Calculated properties

MgCd3O4 (P-43m), +0.75% uniaxial strain along [110]; PBEsol; frequency of the lowest Γ-point optical mode (negative values denote imaginary frequencies): 75.59 cm-1
Al2PSb (Cm), on the lattice of Ga2PSb; PBEsol; frequency of the lowest Γ-point optical mode (negative values denote imaginary frequencies): 49.40 cm-1
orthorhombic Sc4AsP2Te (Cmmm); r²SCAN; frequency of the lowest Γ-point optical mode (negative values denote imaginary frequencies): 108.8 cm-1
tetragonal NaInO2 (I-42d); HISS (remark: doubtful: it relaxed to a cell whose proportions differ from the given one's by over 8%); frequency of the lowest Γ-point optical mode (negative values denote imaginary frequencies): 151.1 cm-1
cubic CoSn2 (Fm-3m), under biaxial strain of -0.5% in the (001) plane; r²SCAN; frequency of the lowest Γ-point optical mode (negative values denote imaginary frequencies): 145.6 cm-1
monoclinic PbMg5Se6 (C2/m); r²SCAN; frequency of the lowest Γ-point optical mode (negative values denote imaginary frequencies): 66.08 cm-1
monoclinic Al2S2ClBr (Cm), +2.4% (010) biaxial strain, out-of-plane dimension fixed; rVV10; frequency of the lowest Γ-point optical mode (negative values denote imaginary frequencies): 49.41 cm-1
trigonal LuAlWO6 (P312); PET-MAD-S 1.6 (machine-learned potential); frequency of the lowest Γ-point optical mode (negative values denote imaginary frequencies): 103.4 cm-1
tetragonal Ti2W (I4/mmm); HSE06; frequency of the lowest Γ-point optical mode (negative values denote imaginary frequencies): 161.7 cm-1
AlScCu2O2Te2 (P4mm); HSE06; frequency of the lowest Γ-point optical mode (negative values denote imaginary frequencies): -27.48 cm-1
YRhTe (F-43m); LDA; frequency of the lowest Γ-point optical mode (negative values denote imaginary frequencies): 150.6 cm-1
tetragonal MoIr (P4/mmm); PET-OMat-S (machine-learned potential); frequency of the lowest Γ-point optical mode (negative values denote imaginary frequencies): 134.4 cm-1
MoPd4 (I4/m), +3% biaxial strain in the (001) plane, other dimensions held; HSE06; frequency of the lowest Γ-point optical mode (negative values denote imaginary frequencies): 110.4 cm-1
rhombohedral Ca2Rh3Pd (R-3m), constrained to the Ca2Rh3Ni lattice; PBEsol; frequency of the lowest Γ-point optical mode (negative values denote imaginary frequencies): 92.19 cm-1
Ga3Sb3Te4Se2 (P-1), on the lattice of Ga3Bi3Te4Se2; PBEsol; frequency of the lowest Γ-point optical mode (negative values denote imaginary frequencies): -43.41 cm-1
rhombohedral Y2In2S (R-3m), under biaxial strain of +1% in the (0001) plane; r²SCAN; frequency of the lowest Γ-point optical mode (negative values denote imaginary frequencies): 48.15 cm-1